Formula	Case	Functional	Remark	Result
reaction Co(iPr-amd)2* + O* → Co(CH3CH(CH2)NC(CH3)NCH(CH3)CH3)(iPr-amd)* + OH* on Co(0001)	iPr-amd: N,N'-diisopropylacetamidinate	RPBE//rev-vdW-DF2	this method puts whole depositions too far uphill	reaction energy (each species adsorbed separately) 0.47 eV
sp²-bonded amorphous BN	reaction B-N + HF → B-F + H-N of one molecule with one B-N bond, mean over 3 typical bonds	rev-vdW-DF2 on r²SCAN+rVV10 geometries	the same calculation in r2SCAN+rVV10 missed its lab check on reaction energies; the glass is a bond-switching model; many such bonds gave no path; at some sites the attacked bond doesn't fully break	reaction energy (from the free gas and the empty glass, negative if favourable) -0.59 eV
formation of iPr-amd* and SiH* from SiHN(C(CH3)(NCH(CH3)2))(CH(CH3)2)* on the (111) surface of copper	iPr-amd: N,N'-diisopropylacetamidinate	RPBE//rev-vdW-DF2	not checked against measurements	reaction energy (each species adsorbed separately) 0.60 eV
reaction TaH3(Cp)* → TaH3* + (Cp)* on N-terminated ε-TaN(10-11)	-	RPBE//rev-vdW-DF2	this method puts whole depositions too far uphill	reaction energy (each species adsorbed separately) 1.35 eV
bare tungsten(110)	reaction SiPh(OMe)3 → SiPh(OMe)2* + OMe* (SiPh(OMe)3 = trimethoxy(phenyl)silane), 1.13 nm² cell	rev-vdW-DF2//r²SCAN+rVV10	not checked against measurements	reaction energy (from the separated reactants to the adsorbed products, with the surface annealed) -4.31 eV
loss of one H atom from adsorbed CH3NH to the surface, forming CH2NH* and H*, on Al-terminated RuAl(100)	-	optB88-vdW//rev-vdW-DF2	not checked against measurements	reaction energy (each species adsorbed separately) 0.53 eV
loss of one Cl atom from adsorbed SiCl2N(CH3)2 to the surface, forming SiClN(CH3)2* and Cl*, on Si-terminated CoSi2(111)	-	optB88-vdW//rev-vdW-DF2	not checked against measurements	reaction energy (each species adsorbed separately) 0.38 eV
bare C54-TiSi2(001)	reaction aniline → C6H6N* + H* (by C-H scission), 1.57 nm² cell	optB88-vdW//r²SCAN+rVV10	not checked against measurements; the slab has a lower form	reaction energy (from the separated reactants to the adsorbed products) -1.32 eV